Simulation summary

HSE06 gives Mg2BeP2 (P63/mmc) a formation energy per atom of -0.58 eV per atom.

r²SCAN gives a (010)-oriented surface of ScGa2RhO6 (scandium gallium rhodium oxide) (Cm, no. 8) a specific surface energy of 1.87 J/m^2.

r²SCAN+U gives V2Mo3O14 (vanadium molybdenum oxide) (Pna2_1, no. 33) a formation energy per atom of -2.02 eV per atom.

derived from Eliashberg theory (on r²SCAN's linear response, with PBEsol's spin-orbit correction) gives NiAs-type ScTe (P63/mmc) (spin-orbit: if heavy) a thermodynamic critical field H_c at 0 K of 0 mT.